Computed values

r²SCAN+rVV10 predicts that atomic F adsorbed on amorphous SiO2 with 4.1 Si-CH3 per nm² (coverage 0.69 per nm²) (remark: one small patch, and a learned potential made the glass; at best metastable, as a reacted form is lower in r2SCAN+rVV10) has a deformation energy of the surface of 3.76 eV, an interaction energy of the deformed adsorbate and surface of -5.50 eV, a nonlocal dispersion term of the adsorption energy of -0.04 eV, a zero-point energy change on adsorption of 0.07 eV and a highest harmonic wavenumber of the adsorbate of 857 cm-1. r²SCAN+rVV10 gives SiHMe3 adsorbed on Si(110), with one H on each top Si atom (intact molecule, surface coverage 0.80 nm^-2) a deformation energy of the surface of 0.00 eV, a deformation energy of the adsorbate of 0.00 eV, an interaction energy of the deformed adsorbate and surface of -0.27 eV and a nonlocal dispersion term of the adsorption energy of -0.21 eV.